Simulation summary

PBE run on orthorhombic Nb3CN2 in Immm, orthorhombic, (0 1 0)-oriented surface, film 8.9 angstroms in thickness finished: mean distance to the nearest neighbour = 2.160 Å, distance between the film's outermost nuclei = 7.020 Å, shortest distance between two atoms = 2.102 Å
PBE run on CrCo3S4Br4, freestanding sheet finished: mean distance to the nearest neighbour = 2.318 Å, height between the outermost atoms = 5.503 Å, lattice constant a = 6.858 Å, lattice constant b = 8.997 Å, mean distance from Cr to its 6 nearest neighbours = 2.406 Å, mean distance from Co to its 6 nearest neighbours = 2.322 Å
PBEsol run on rhombohedral ordered AlP0.5As0.5 in R3m, rhombohedral, (11-20)-oriented surface, film 7.9 angstroms in thickness finished: mean distance to the nearest neighbour = 2.363 Å, distance between the film's outermost nuclei = 6.574 Å, shortest distance between two atoms = 2.327 Å
PBE run on orthorhombic ordered NiGe0.5Si0.5 in Pmm2, orthorhombic, (1 1 0)-oriented surface, film 6.9 angstroms in thickness finished: mean distance to the nearest neighbour = 2.357 Å, distance between the film's outermost nuclei = 4.831 Å, shortest distance between two atoms = 2.304 Å
PBEsol run on tetragonal YCuAs2 in P4/nmm, tetragonal, (1 0 0)-oriented surface, film 7.7 angstroms in thickness finished: mean distance to the nearest neighbour = 2.533 Å, distance between the film's outermost nuclei = 6.412 Å, shortest distance between two atoms = 2.321 Å
PBE run on rhombohedral ordered In0.8Al0.2P0.2As0.8 in R3m, rhombohedral, (11-20)-oriented surface, film 8.6 angstroms in thickness finished: mean distance to the nearest neighbour = 2.570 Å, distance between the film's outermost nuclei = 7.204 Å, shortest distance between two atoms = 2.455 Å
PBEsol run on monoclinic ordered Zr0.5Ti0.5O2 in P2/c, monoclinic, (0 0 1)-oriented surface, film 7.6 angstroms in thickness finished: mean distance to the nearest neighbour = 1.927 Å, distance between the film's outermost nuclei = 6.077 Å, shortest distance between two atoms = 1.802 Å
PBEsol run on cubic HfFeSe in F-43m, cubic, (1 1 0)-oriented surface, film 8.1 angstroms in thickness (remark: doubtful) finished: mean distance to the nearest neighbour = 2.397 Å, distance between the film's outermost nuclei = 6.143 Å, shortest distance between two atoms = 2.353 Å
PBE run on orthorhombic Ni3Sb, (1 0 0)-oriented surface, film 6.4 angstroms in thickness finished: mean distance to the nearest neighbour = 2.572 Å, distance between the film's outermost nuclei = 4.531 Å, shortest distance between two atoms = 2.546 Å
PBEsol run on hexagonal Ta2NbN3 in P-62m, hexagonal, (10-10)-oriented surface, film 18.0 angstroms in thickness finished: mean distance to the nearest neighbour = 2.054 Å, distance between the film's outermost nuclei = 17.00 Å, shortest distance between two atoms = 1.966 Å
r2SCAN+D3(BJ) run on orthorhombic Cu2WP2Cl2 in Fmm2, orthorhombic, freestanding sheet, 4-layer stack finished: mean distance to the nearest neighbour = 2.265 Å, height between the outermost atoms = 18.33 Å, mean spacing of the layers = 5.189 Å
PBE run on hexagonal ordered Hf0.5Ti0.5Sb0.5P0.5 in P6_3mc, hexagonal, (11-20)-oriented surface, film 3.7 angstroms in thickness finished: mean distance to the nearest neighbour = 2.523 Å, distance between the film's outermost nuclei = 3.232 Å, shortest distance between two atoms = 2.403 Å
PBEsol run on hcp Pb in P6_3/mmc, hexagonal, (10-10)-oriented surface, film 17.9 angstroms in thickness finished: mean distance to the nearest neighbour = 3.374 Å, distance between the film's outermost nuclei = 15.30 Å, shortest distance between two atoms = 3.309 Å
PBEsol run on In in P63/mmc, (0001) surface, 19.0 Å film finished: mean distance to the nearest neighbour = 3.263 Å, distance between the film's outermost nuclei = 15.95 Å, shortest distance between two atoms = 3.242 Å
PBEsol run on B2 ScAg, (1 1 0)-oriented surface, film 12.0 angstroms in thickness finished: mean distance to the nearest neighbour = 2.859 Å, distance between the film's outermost nuclei = 9.580 Å, shortest distance between two atoms = 2.798 Å
PBE run on orthorhombic TiTaSiGe in Pmn2_1, orthorhombic, (1 0 0)-oriented surface, film 3.5 angstroms in thickness finished: mean distance to the nearest neighbour = 2.571 Å, distance between the film's outermost nuclei = 2.162 Å, shortest distance between two atoms = 2.545 Å
PBEsol run on trigonal ordered In0.5Ga0.5Sb in P3m1, trigonal, (11-20)-oriented surface, film 6.7 angstroms in thickness finished: mean distance to the nearest neighbour = 2.683 Å, distance between the film's outermost nuclei = 5.096 Å, shortest distance between two atoms = 2.620 Å
PBEsol run on monoclinic ordered In0.6Al0.4As0.8Sb0.2 in Cm, monoclinic, (0 1 0)-oriented surface, film 8.5 angstroms in thickness finished: mean distance to the nearest neighbour = 2.539 Å, distance between the film's outermost nuclei = 7.143 Å, shortest distance between two atoms = 2.439 Å
PBEsol run on IrCuAl2, (110) surface slab, t ≈ 8 Å, outermost Al atoms replaced with Ta finished: mean distance to the nearest neighbour = 2.558 Å, height between the outermost atoms = 6.707 Å, distance from a replaced site to the nearest atom of the rest of the film = 2.584 Å
PBE run on β-Lu2Si2O7, (1 1 0)-oriented surface, film 5.3 angstroms in thickness finished: mean distance to the nearest neighbour = 1.734 Å, distance between the film's outermost nuclei = 4.103 Å, shortest distance between two atoms = 1.629 Å
PBEsol run on orthorhombic ScTaO4 in Cmmm, orthorhombic, (1 0 0)-oriented surface, film 13.3 angstroms in thickness finished: mean distance to the nearest neighbour = 1.916 Å, distance between the film's outermost nuclei = 13.04 Å, shortest distance between two atoms = 1.801 Å
PBEsol run on orthorhombic Ta2O5 in Pmmn, orthorhombic, (0 1 0)-oriented surface, film 19.5 angstroms in thickness finished: mean distance to the nearest neighbour = 1.923 Å, distance between the film's outermost nuclei = 17.49 Å, shortest distance between two atoms = 1.879 Å
PBEsol run on MoC, (10-10) surface slab, t ≈ 8 Å, outermost C atoms replaced with As finished: mean distance to the nearest neighbour = 2.191 Å, height between the outermost atoms = 8.137 Å, distance from a replaced site to the nearest atom of the rest of the film = 2.649 Å
rev-vdW-DF2 run on tetragonal CuSn3O4 in I4mm, tetragonal, freestanding sheet, 1 ML finished: mean distance to the nearest neighbour = 2.058 Å, height between the outermost atoms = 2.416 Å, lattice constant a = 5.385 Å
PBE run on chalcopyrite ZnGeP2, (1 1 0)-oriented surface, film 9.7 angstroms in thickness finished: mean distance to the nearest neighbour = 2.331 Å, distance between the film's outermost nuclei = 8.507 Å, shortest distance between two atoms = 2.241 Å
PBE+D3(BJ) run on trigonal HfTe2 in P-3m1, trigonal, freestanding sheet, 2-layer stack finished: mean distance to the nearest neighbour = 2.874 Å, height between the outermost atoms = 10.21 Å, mean spacing of the layers = 6.619 Å
PBEsol run on Re3Ir in I4/mmm, (100) surface, 3.9 Å film finished: mean distance to the nearest neighbour = 2.509 Å, distance between the film's outermost nuclei = 1.769 Å, shortest distance between two atoms = 2.487 Å
PBEsol run on tetragonal Cs5Sr2Sb3 in I4/mmm, tetragonal, (1 0 0)-oriented surface, film 8.8 angstroms in thickness finished: mean distance to the nearest neighbour = 3.575 Å, distance between the film's outermost nuclei = 7.474 Å, shortest distance between two atoms = 3.213 Å
PBE run on tetragonal LaFe2Si2 in I4/mmm, tetragonal, (1 0 1)-oriented surface, film 15.0 angstroms in thickness (remark: doubtful) finished: mean distance to the nearest neighbour = 2.390 Å, distance between the film's outermost nuclei = 13.99 Å, shortest distance between two atoms = 2.228 Å
r2SCAN run on hexagonal LiZn3 in P6_3/mmc, hexagonal, (0001)-oriented surface, film 4.3 angstroms in thickness finished: mean distance to the nearest neighbour = 2.646 Å, distance between the film's outermost nuclei = 2.972 Å, shortest distance between two atoms = 2.609 Å
PBE run on trigonal ordered CdSe0.5Te0.5 in P3m1, trigonal, (11-20)-oriented surface, film 4.5 angstroms in thickness finished: mean distance to the nearest neighbour = 2.655 Å, distance between the film's outermost nuclei = 3.004 Å, shortest distance between two atoms = 2.606 Å
PBEsol run on orthorhombic ZrTi2N3 in Immm, orthorhombic, (0 1 0)-oriented surface, film 4.4 angstroms in thickness finished: mean distance to the nearest neighbour = 2.089 Å, distance between the film's outermost nuclei = 2.287 Å, shortest distance between two atoms = 2.060 Å